Simulation summary

| Formula | Space group | Functional | Remark | Highest zone-center phonon [cm-1] |
|---|---|---|---|---|
| Bi4MgO8 | P1 | r2SCAN | without LO-TO splitting | 608 |